Simulation summary

Within DFT (r2SCAN), Ir_Sn in ilmenite-type CaSnO₃ (on 1 of 8 sublattice sites) (remark: doubtful: the run may have ended in a false, metastable or unconverged electronic or spin state) is found to have a highest spin magnetic moment among all atomic sites of 0.557 Bohr magnetons. Within AM05, TiVO₄(001) surface (C2/m) (12.3 Å thick) is found to have a highest spin magnetic moment among all atomic sites of 0.898 Bohr magnetons. LiMnPO₅ (P1̄) was studied in r2SCAN+rVV10, where its highest spin magnetic moment among all atomic sites equals 2.430 Bohr magnetons. Within hybrid DFT (HSE06), BaIrPdO₆(112̄0) surface (P312) (7.8 Å thick) is found to have a highest spin magnetic moment among all atomic sites of 0.727 Bohr magnetons. Within LDA+U, PuOI (P4/nmm) is found to have a highest spin magnetic moment among all atomic sites of 5.078 Bohr magnetons. Within HISS, lukechangite-(Ce) (Na₃Ce₂C₄O₁₂F) is found to have a highest spin magnetic moment among all atomic sites of 0.944 Bohr magnetons. Within hybrid DFT (HSE06), SrFe₂O₆ (P3̄1m) (remark: not the ground state) is found to have a highest spin magnetic moment among all atomic sites of 2.535 Bohr magnetons. Hf_Sr (8-fold site) in beta-Sr₂SiO₄ (on 1 of 8 sublattice sites) was studied in BLYP (remark: doubtful: differences from other cells or methods may come from unequal k-meshes, smearings or other settings), where its highest spin magnetic moment among all atomic sites equals 1.018 Bohr magnetons.